r2SCAN ΔSCF predicts that the nearest metal to an H on metal at an O vacancy holding one H (charge +1) in a-GaZnO (Ga:Zn = 2:1) (remark: not checked against measurements; a learned potential made the glass; some sites include a lasting rearrangement of the glass) has a Ga 2p XPS BE shift variability between sites where the probed atom is Ga (1 SD, n = 23) of 0.34 eV.

LAK ΔSCF on r2SCAN geometries predicts that a metal with a share of the trapped electrons at interstitial H (charge -1; with two electrons trapped on metals) in amorphous oxide with a metal composition of In:Ga:Zn = 1:3:6 (remark: not checked against measurements; a learned potential made the glass; some sites may ionize in a larger cell; some sites include a lasting rearrangement of the glass; most sites are probably less stable than at charge +1) has a Ga 2p XPS BE shift variability between sites where the probed atom is Ga (1 SD, n = 11) of 0.21 eV.

LAK ΔSCF on r2SCAN geometries gives a metal with a share of the trapped electrons at an O vacancy holding one H (charge -1; with two electrons trapped on metals) in a-InGaZnO4 (cooling rate 3 K/ps) (remark: not checked against measurements; a learned potential made the glass; some sites may ionize in a larger cell; some sites include a lasting rearrangement of the glass; most sites are probably less stable than at charge +1) a Ga 2p XPS BE shift variability between sites where the probed atom is Ga (1 SD, n = 24) of 0.24 eV and an In 3d XPS BE shift variability between sites where the probed atom is In (1 SD, n = 23) of 0.23 eV.

r2SCAN ΔSCF gives the metal atom (of those within 4 Å) whose 1s level changes most at an O vacancy (charge +2) in amorphous Ga-Zn oxide (Ga:Zn = 1:2) (remark: not checked against measurements; a learned potential made the glass; some sites include a lasting rearrangement of the glass) a Ga 2p XPS BE shift variability between sites where the probed atom is Ga (1 SD, n = 6) of 0.47 eV.

r2SCAN ΔSCF gives the nearest metal to an H on metal at an O vacancy holding two H (charge +2) in a-GaZnO (Ga:Zn = 1:5) (remark: not checked against measurements; a learned potential made the glass; some sites include a lasting rearrangement of the glass) a Ga 2p XPS BE shift variability between sites where the probed atom is Ga (1 SD, n = 4) of 0.15 eV.

HSE06 ΔSCF on r2SCAN geometries gives the nearest metal to an H on metal at an O vacancy holding one H (charge -1; with two electrons trapped on metals) in amorphous oxide with a metal composition of In:Ga:Zn = 4:2:3 (remark: not checked against measurements; a learned potential made the glass; some sites may ionize in a larger cell; some sites include a lasting rearrangement of the glass; most sites are probably less stable than at charge +1) a Ga 2p XPS BE shift variability between sites where the probed atom is Ga (1 SD, n = 8) of 0.27 eV.